Simulation summary

Compound; System; Functional; Remark; Result
GaAs(110) clean surface; reaction MeOH → OMe* + H* (dissociative adsorption), 1.35 nm² cell; r2SCAN+rVV10; -; "r(H-As), bond formed, in the product geometry 1.54 Å; r(O-Ga), bond formed, in the product geometry 1.79 Å"
otherwise clean InAs(110); "reaction PH2* → PH* + H* (decomposition of an adsorbed fragment; the group's H moves to a surface As atom that is three or more bonds from its site) at two bonded surface atoms (In-PH2 and As-H), 1.57 nm² cell"; r2SCAN+rVV10; the surface rearranged as it relaxed; r(H-As), bond formed, in the product geometry 1.51 Å